Computed values

Formula; Space group; Theory; Remark; Result
Sn2KI5; I4/mcm; r2SCAN+rVV10; -; "calculated density 5.01 g cm⁻³; decomposition energy ΔEd (compound minus competing phases) 4 meV per atom; cohesion energy 2.70 eV atom⁻¹"
Chevrel phase Mo6CaS8; -; r2SCAN, for the best-conducting or the mean polarisation; above a zero of ε1 at 0.69 eV that is too damped to count; energy ħω_pl of the lowest plasma resonance (highest-conductivity or mean polarisation) 21.27 eV
RhNaCs2Cl6; Fm-3m; HSE06; -; calculated min. direct gap 3.04 eV
V2OBr4; C2/m; r2SCAN+rVV10; -; "hole effective mass in the heaviest direction 12.39 m₀; splitting between the top two valence bands at the VBM 0.19 eV; minimum energy separation to the next conduction band for states near the CBM 0.01 eV; minimum energy spacing between the highest and second-highest valence bands near the band edge 0.01 eV"
RhSeCl; P63mc; r2SCAN+rVV10, averaged at 300 K; -; average hole effective mass 1.90 m₀
In4SiP; P-3m1; PBEsol; -; E_f -0.02 eV atom⁻¹
PdH; P63/mmc; r2SCAN; -; E_f -0.04 eV atom⁻¹
AgK3O2; Ibam; r2SCAN; -; E_f -1.05 eV atom⁻¹